Computed values

r²SCAN+rVV10//rev-vdW-DF2 run on the reaction Mo(PhMe)2(g) + 20/3 (CH3)2NNH2(g) → Mo(s) + 20/3 CH3NCH2(g) + 20/3 HCN(g) + 22/3 CH4(g) (remark: this method missed its lab check, putting depositions too far uphill) finished: electronic reaction energy = 5.08 eV, reaction free energy with each gas at 1 bar (200 °C) = -6.56 eV, reaction free energy with each gas at 1 bar (300 °C) = -8.66 eV, reaction free energy with each gas at 1 bar (400 °C) = -10.76 eV
rev-vdW-DF2 run on reaction Ni(Me-amd)2(g) → Ni(s) + 2 CH3CHNCH3(g) + 2 HCN(g) + H2(g), Me-amd: N,N'-dimethylacetamidinate (remark: this method missed its lab check, putting depositions too far uphill) finished: electronic reaction energy = 2.90 eV, reaction free energy with each gas at 1 bar (200 °C) = -0.43 eV, reaction free energy with each gas at 1 bar (300 °C) = -1.02 eV, reaction free energy with each gas at 1 bar (400 °C) = -1.61 eV
RPBE//rev-vdW-DF2 run on reaction WBr5(g) + 5/2 H2(g) → W(s) + 5 HBr(g) (remark: this method missed its lab check, putting depositions too far uphill) finished: electronic reaction energy = 0.76 eV, reaction free energy with each gas at 1 bar (200 °C) = -0.36 eV, reaction free energy with each gas at 1 bar (300 °C) = -0.58 eV, reaction free energy with each gas at 1 bar (400 °C) = -0.79 eV
r²SCAN+rVV10//rev-vdW-DF2 run on the reaction Co(acac)2(g) + 2 SiH3CH3(g) → CoSi2(s) + 8/5 CH2CCCCH2(g) + 4 CO(g) + 49/5 H2(g), acac: acetylacetonate (remark: this method missed its lab check, putting depositions too far uphill) finished: electronic reaction energy = 13.98 eV, reaction free energy with each gas at 1 bar (200 °C) = 4.08 eV, reaction free energy with each gas at 1 bar (300 °C) = 2.42 eV, reaction free energy with each gas at 1 bar (400 °C) = 0.73 eV
RPBE//rev-vdW-DF2 run on reaction MoF5(g) + 17/12 Si3H8(g) → MoSi2(s) + 1/4 SiF4(g) + 2 SiF2(g) + 17/3 H2(g) (remark: this method missed its lab check, putting depositions too far uphill) finished: electronic reaction energy = -3.94 eV, reaction free energy with each gas at 1 bar (200 °C) = -6.96 eV, reaction free energy with each gas at 1 bar (300 °C) = -7.52 eV, reaction free energy with each gas at 1 bar (400 °C) = -8.08 eV